Simulation summary

According to r2SCAN, ScCoF6 (R-3) has a magnetic moment of 0.50 μB/atom.
At the r2SCAN+rVV10 level, Mn3Cr3Ge2 (R32) shows a formation enthalpy of 0.13 eV per atom.
At the HLE17 level, TiWS2Se2 (P-3m1) (in the unit cell of NbWS2Se2) shows a DOS within ~0.4 eV of E_F of 0.351 states/eV per atom.
According to PBEsol, TiZr5N5 (C2/m) has a formation enthalpy of -1.78 eV per atom.
At the r2SCAN level, La3Ni4Ga2 (C2/m) ((100) in-plane biaxial strain of +0.8%) shows a DOS within ~0.2 eV of E_F of 0.742 states/eV per atom, a strain energy per atom of 0.548 meV/atom and a direction-averaged in-plane stress σ_ip (positive for tension) of 0.682 GPa.
At the PBEsol level, Ni5GaAs (P4/mmm) shows a volume per atom of 11.8 Å3/atom.
According to LDA, Ca4SbSe2Cl (I4/mmm) (on the lattice of Ca4AsSe2Cl) has a computed minimum direct band gap of 0.982 eV.
At the r2SCAN+rVV10 level, BiFeO3 (P4mm) (+2.4% uniaxial strain along [110]) shows an average strain perpendicular to the loading direction of -0.880 %.
At the PBEsol+U+SOC level, EuCoZn3 (Pm-3m) (at p = 15 GPa) shows a DOS within ~0.2 eV of E_F of 0.492 states/eV per atom, a maximum local spin moment of 6.698 μB and a maximum absolute local orbital moment of 0.044 μB.
At the r2SCAN level, La4RhAg3 (Pmm2) shows a volume per atom of 27.6 Å3/atom.
According to PET-OMat-S (machine-learned potential), CuMn2GeO6 (R3) (remark: without LO-TO splitting) has a highest Γ-point phonon frequency of 598 1/cm.
According to mBEEF, In4AlP4As (R3m) (+2% biaxial strain in the (11-20) plane, other dimensions held) has a computed band gap of 0.70 eV.
According to LDA, Pt4Ni3Sn (I4/mmm) (non-spin-polarized) (remark: doubtful: it includes the strain energy of another functional's geometry) has an E − E(FM start) of 8.66 meV per Ni atom.
At the r2SCAN+D3(BJ) level, Pt3TeS3Se2 (P3m1) ((0001) in-plane biaxial strain of -2%) shows a lattice parameter a of 3.625 Å, a unit cell dimension c of 15.95 Å, a density of 8.845 g/cm^3, a nearest-neighbor distance averaged over all atoms of 2.456 Å, a shortest bond length from Pt to its first coordination sphere of 2.416 Å and a largest Pt–ligand distance in the first coordination shell of 2.601 Å.
According to PBEsol, LaBiS (P4/nmm) ((001) in-plane biaxial strain of -1.6%) (remark: doubtful: the k-mesh, or the interpolation on it, may be too coarse) has a DOS within ~0.2 eV of E_F of 0.119 states/eV per atom.
According to HSE06, TlRbK2Cl4 (P2/m) has a density of 3.135 g/cm^3, a nearest-neighbor distance averaged over all atoms of 3.205 Å, a lattice parameter a of 7.903 Å, a cell parameter along the b axis of 4.566 Å, a unit cell dimension c of 7.934 Å and a ∠(a, c) of the conventional cell of 109.4 deg.
At the r2SCAN level, MnCo3Ga2 (P-3m1) (-1.2% strain applied along the [1-100] axis) shows a lattice parameter a of 3.996 Å, a unit cell dimension c of 9.913 Å, a density of 8.915 g/cm^3, a nearest-neighbor distance averaged over all atoms of 2.428 Å, a shortest bond length from Co to its first coordination sphere of 2.412 Å and a largest Co–ligand distance in the first coordination shell of 2.854 Å.
At the LAK level, As2S2Se (R3m) (-1% biaxial strain in the (0001) plane) shows a CBM effective mass of 0.20 m_0.
At the r2SCAN+D3(BJ) level, AgSb2Cl12 (P-1) shows a formation enthalpy of -0.80 eV per atom.
At the HSE06 level, Ca2Ta3O8 (C2/m) shows a computed band gap of 0.00 eV.
At the PET-OMat-S (machine-learned potential) level, BeZnSe2 (Cm) (+0.8% strain applied along the [010] axis) shows a strain energy per atom of 0.358 meV/atom and a uniaxial stress (+ tensile, − compressive) of 0.724 GPa.
At the r2SCAN level, Sc2In2P3F3 (C2) (+3% uniaxial strain along [010], other dimensions held) shows a CBM effective mass of 0.31 m_0.
At the PBEsol level, W2NbGe2 (P4/mbm) (remark: without LO-TO splitting) shows a highest Γ-point phonon frequency of 274 1/cm.
According to SCAN, Al5MoRh4 (P4/mmm) has a DOS within ~0.2 eV of E_F of 0.397 states/eV per atom, a near-E_F spin polarization of 24.08 % and a maximum local spin moment of 0.679 μB.